Task: estimate the DFT-PBEsol result for the band of the Si-O stretch of OH bonded to Hf and Si (one mode per cell) at the reacting site after the step Hf-O-H* + Ti(OMe)4 → Hf-O-Ti(OMe)3* + MeOH (earlier: HfCl4 binds at O-H and loses Cl as HCl, then H2O replaces the grafted group's Cl with OH, releasing HCl (three times)) on α-cristobalite SiO2(101) with 4.9 single silanols per nm² (1.6 nm² cell) (remark: not checked against measurements; the product may have lower forms; rough, from few k-points).
Answer: IR intensity per cell summed over both in-plane directions 170 km/mol